Calculated properties

Within DFT-r2SCAN, the (010) surface of MnIr2 (Cmcm) is found to have a surface energy σ of 2.05 J m⁻².